crystal & functional & compression modulus [GPa] \\
\hline
W$_{2}$Co$_{3}$Si Laves phase & r2SCAN & 315 \\